formula  symmetry  system  functional  DOS near E_F (about ±0.2 eV) [states/eV per atom]  average v_F [10⁵ m/s]  energy relative to the unstrained structure [meV/atom]  average in-plane stress (tensile positive) [GPa]
tetragonal ordered Sn₀.₅Ge₀.₅  I4̄m2, no. 119  +1% biaxial (110) strain at constant perpendicular cell length  GGA-PBE  0.467  11.92  1.742  1.253